DFT results

Pd7SnAs2 (I4/mmm, No. 139)
functional: r²SCAN
atomic volume: 16 Å³ per atom

K2NaNpF6 (P21/c, No. 14)
functional: r²SCAN
atomic volume: 17 Å³ per atom